Simulation summary

Calculations on a Hf interstitial (Hf_i) in monoclinic HfO2 in P21/c (total magnetization (μB): 0 for q = +4, 1 for q = +3) with r2SCAN + one-dimensional multiphonon theory with HSE06 coupling (remark: from an extrapolated curve; other routes probably dominate; such values missed their lab check badly, and real capture can be far faster) yield a direct multiphonon capture cross-section at 300 K (electron capture at charge +4) of 6.6e-19 cm².